Simulation summary

Task: estimate the r2SCAN result for a (001) slab of Ba5Nb2O9(O2) (C2/c).
Answer: surface energy 0.62 J/m2

Task: estimate the Boltzmann equation in r2SCAN, with Ag's mass set to 23 result for sodium silver gallium oxide (NaAgGa2O4) (I-4) (temperature: 300, mass of: Ag, mass: 23.0).
Answer: mean lattice thermal conductivity at 300 K by the Boltzmann equation in r2SCAN, with one element's mass changed 5.80 W/(m K), lattice thermal conductivity in its best direction at 300 K by the Boltzmann equation in r2SCAN, with one element's mass changed 5.95 W/(m K), lattice thermal conductivity in its worst direction at 300 K by the Boltzmann equation in r2SCAN, with one element's mass changed 5.51 W/(m K), ratio of the best direction's lattice thermal conductivity to the worst's at 300 K by the Boltzmann equation in r2SCAN, with one element's mass changed 1.08, mean lattice thermal conductivity with one isotope of each element at 300 K by the Boltzmann equation in r2SCAN, with one element's mass changed 5.82 W/(m K) and mean width of the phonons, as a share of their frequency, at 300 K by the Boltzmann equation in r2SCAN, with one element's mass changed 3.00 %

Task: estimate the HSE06 with spin-orbit coupling, on the junction's k-mesh result for Mg2SnSiN4 (Pmn2_1).
Answer: computed band gap of the junction's crystal, with spin-orbit coupling 3.06 eV

Q: What does PBEsol give for hafnium silicide (Hf2Si) (I4/mcm)?
A: The resistivity at 300 K of a square wire 8 nm wide is 20.8 μΩ cm.

Task: estimate the r2SCAN+rVV10 result for actinium arsenide (AcAs) (Fm-3m).
Answer: shear modulus 42 GPa and Young's modulus 104 GPa

Task: estimate the r2SCAN result for iron gallium germanide (Fe5GaGe2) (I4/mmm).
Answer: bulk modulus 133 GPa

Q: What does r2SCAN give for holmium tantalum oxide (Ho6TaO12) (R-3) (remark: 4f moments left out)?
A: The largest atomic moment is 0.40 μB.

Q: What does r2SCAN give for Zn2TeO5 (C2/c)?
A: The shear modulus is 46 GPa and the Young's modulus is 125 GPa.